Computed values

| Formula | Symmetry | System | Theory | Remark | Result |
|---|---|---|---|---|---|
| Ta_Hf point defect close to the interface of amorphous HfO2 on amorphous SiO2 | - | at a depth of 0.1 Å in amorphous HfO2 from interface 2, 7-fold coordinated by O | HISS | one site in one model; a metastable level in HSE06; includes a wider rearrangement of the stack; not converged with the cell's size; the same calculation in HSE06 missed its lab check | transition level above valence band of amorphous HfO2 (-2/-3) 5.22 eV |
| Pca2₁ Hf0.5Zr0.5O2 with 6.25% Mg on cation sites, compensated by vacancies on 3.12% of O sites | - | film orientation (001), biaxial strain +2%, one Hf15Zr15Mg2O62 SQS, switching path: uniform, via tetragonal | r2SCAN+rVV10 | the tetragonal structure is distorted | mean travel of the anions relative to the cations 0.466 Å; effective charge of an anion over its travel -1.90 e |
| Cl loss from SiCl3N(CH3)2* to give SiCl2N(CH3)2* and Cl* on the Si-terminated (210) facet of HfSi (axis convention b < c < a) | - | - | harmonic transition-state theory on RPBE//rev-vdW-DF2 | the reactant is unbound in this method, so this means little | log10 of the forward rate constant in s⁻¹ (200 °C) 9.7; log10 of the forward rate constant in s⁻¹ (300 °C) 10.1; log10 of the forward rate constant in s⁻¹ (400 °C) 10.4 |
| hydrogenated amorphous silicon carbide (SiC:H) with 42% H (modelled as Si40C44H60) | - | reaction Si-Si + CH3OH → Si-OCH3 + H-Si of one molecule with one Si-Si bond, at one 2.4 Å bond picked for a low transition state and for a low product, with the attacked Si bonded to 3 C and 1 Si, and the leaving Si to 3 C and 1 Si at angles of 96°, 101° and 118° to the bond | PBE0-D3(BJ) on r2SCAN+rVV10 geometries | barely checked against measurements; the glass is a bond-switching model; probably about 0.2 eV too low, to judge by coupled cluster on molecules | transition-state energy (relative to the free gas and the empty glass) 1.30 eV; activation barrier (from the molecule's lowest state beside the bond) 1.75 eV |
| La_Al point defect close to the interface of amorphous Al2O3 on amorphous InGaZnO4 | - | 0.7 Å into the amorphous InGaZnO4 from interface 2, at a site bonded to 4 O, Fermi level at the VBM of amorphous InGaZnO4, against double hcp La and fcc Al | HSE06 hybrid DFT | one site in one model; includes a wider rearrangement of the stack; a hybrid's energy for a metal is a doubtful reference; not checked against measurements | formation energy (charge 0) 0.34 eV |
| Pd cluster with 6 atoms on Ti(0001) | - | best structure from the search, no reaction with the substrate | r2SCAN+rVV10 | this method missed its lab check; the slab's magnetism may be an artefact; this method wrongly makes the bulk metal magnetic | energy per atom relative to the bulk metal -0.83 eV |
| substrate-free Hf0.5Zr0.5O2 film with a thickness of 8 cation layers, cut parallel to the (011) plane of the polar Pca21 crystal | - | polarization along c, alternating Hf/Zr cation planes, biaxially strained by +1.5%, bare surfaces | PBEsol on r2SCAN+rVV10 geometries | not checked against measurements; it may have no barrier to the lower form; only metastable | vacuum level at the polarization's positive face minus that at its negative face -1.48 eV |
| hafnium dioxide | Pca2_1, No. 29 | fluorine-on-oxygen substitution paired with a carbon-on-oxygen substitution, charge 0, spin 1/2, on the O site with 3 Hf at a mean 2.10 Å and the O site with 4 Hf at a mean 2.18 Å, about C1 symmetry, nucleus: O with 3 Hf at 2.01 to 2.17 Å, 2.82 Å from the atom with the most spin | PBEsol on HSE06 geometries | this charge is never the stable one; the electron may be partly the host's own | isotropic ¹⁷O hyperfine coupling a -6.85 MHz; axial ¹⁷O hyperfine coupling b (A∥ = a + 2b) -3.62 MHz; quadrupole coupling eQVzz/h of ¹⁷O 1.48 MHz; net spin on the atom (in its Voronoi cell) 0.023 electrons |
| WO3 with an amorphous structure | - | one Ar atom | transition-state theory on r2SCAN on r2SCAN+rVV10 geometries | not checked against measurements; a learned potential made the glass; its cells are open ones, with large voids; uncertain by an order of magnitude or more; a real film may be far more permeable; in some cells one of the path's saddles is unconfirmed, so the barrier may be too low, or a lower path may be missing, or the top is approximate, as no saddle converged | log10 of the permeability in mol/(m s Pa) (dilute gas, 200 °C, median over 3 cells) -13.8; log10 of the permeability in mol/(m s Pa) (dilute gas, 400 °C, median over 3 cells) -13.6 |
| iron monoaluminide | Pm-3m, No. 221 | under uniaxial tension along [110], all other stress components relaxed | r2SCAN meta-GGA | a lower, probably false magnetic state was set aside; run without spin, though a magnetic state lies lower at the highest stress | transverse strain (along [001], at 1% tensile strain) -0.5 %; transverse strain (along [001], at 2.5% tensile strain) -1.2 %; transverse strain (along [001], at 5% tensile strain) -2.2 % |
| ZrSiO4 with an amorphous structure | - | reaction Si-O + H2 → Si-H + H-O of one molecule with one Si-O bond, at one Si–O bond, 1.59 Å long, picked to give a low transition state, the attacked Si bound to 4 O and the leaving O bound to 1 Si and 1 Zr at 126° to the bond, taken at the TS | r2SCAN+rVV10 | a learned potential made the glass; other bonds change too; the highest of 2 saddles; the attacked bond doesn't fully break | Bader charge of the attacked Si 3.23 e; Bader charge of the leaving O -1.47 e; Bader charge of the molecule's attacking H -0.55 e; Bader charge of the transferred H 0.66 e |
| non-crystalline Ga-Zn oxide of metal composition Ga:Zn = 1:1 | - | Ga atom (bonded to 5 O at 1.84 to 2.20 Å), quenched, defect-free, sample ID 6 | r2SCAN meta-GGA | such values missed their lab check; a learned potential made the glass | quadrupole coupling C_Q of ⁷¹Ga 22.3 MHz; field-gradient asymmetry η 0.56 |
| SiO2 film on the GaN(1-100) substrate | - | N atom (bonded to 3 Ga at 1.85 Å; 0.0 Å from the defect's centre; 0.8 Å into the GaN from the interface) at an N dangling bond (backed by three Ga) (charge -1; 0.8 Å into the GaN from the interface) in a stack | HSE06 ΔSCF | atoms' shifts narrowly missed their lab check; one small model of the interface | core-level N 1s binding-energy shift (relative to the same atom without the defect) -2.90 eV |
| In-Ga-Zn oxide (amorphous, 2:1:3 metal atomic ratio) | - | In atom (neighbours O at 2.15, 2.16, 2.19 and 2.44 Å; nearest metal Zn at 3.03 Å; 1.8 Å from the defect) with the most spin in its sphere at an O vacancy with one H 3.0 Å away (charge 0; as H on metal; the missing O was bonded to 2 In and 2 Zn; the metals nearest to the vacant site are In at 1.8 Å, Zn at 2.1 Å, Zn at 2.1 Å, Zn at 2.5 Å and Zn at 3.4 Å) | LAK on r2SCAN geometries | not checked against measurements; a learned potential made the glass; the structure isn't a minimum in HSE06; the isotropic part lacks core polarization; this form is never the stable one in HSE06 | isotropic ¹¹⁵In hyperfine coupling 2971 MHz; principal ¹¹⁵In hyperfine value (smallest in size) 2893 MHz; principal ¹¹⁵In hyperfine value (middle in size) 2898 MHz; principal ¹¹⁵In hyperfine value (largest in size) 3121 MHz |
| Al(N(CH3)2)2I(a) → Al(N(CH3)2)2(a) + I(a) on Al-terminated D0_23-type ZrAl3(110) | - | - | harmonic transition-state theory on r2SCAN+rVV10//rev-vdW-DF2 | the same calculation in rev-vdW-DF2 missed its lab check on barriers | log10 of the forward rate constant in s⁻¹ (200 °C) 8.9; log10 of the forward rate constant in s⁻¹ (300 °C) 9.5; log10 of the forward rate constant in s⁻¹ (400 °C) 10.0; log10 of the backward rate constant in s⁻¹ (300 °C, per site at unit coverages) 7.9; log10 of the reaction probability per collision from the gas (300 °C) 0.0 |
| dysprosium(III) oxide | Ia-3, No. 206 | palladium-on-dysprosium substitution, substitutional 8a site bonded to 6 O, mean bond length at the site 2.28 Å, atoms exchanged with the pure elemental phases | HSE06 hybrid DFT | a hybrid suits this metal reservoir poorly; the guest's 4f shell is frozen; not checked against measurements | formation energy with Fermi level in mid gap 8.85 eV; most stable charge with Fermi level in mid gap -1 e; formation energy with Fermi level at valence band top (charge +3) 6.68 eV; formation energy with Fermi level at valence band top (charge +1) 6.69 eV; formation energy with Fermi level at valence band top (charge 0) 9.00 eV; formation energy with Fermi level at valence band top (charge -1) 11.58 eV |